Simulation summary

Compound, Space group, Case, Theory, Result
Zr3Sn, P63/mmc, -, DFT-PBEsol, average DOS within approximately ±0.4 eV of the Fermi level 0.953 states/eV per atom
Al1 Cd1 Ga1 Ti1, Pmm2, 2/2 superlattice, DFT-PBEsol, average volume per atom 16 Å³ per atom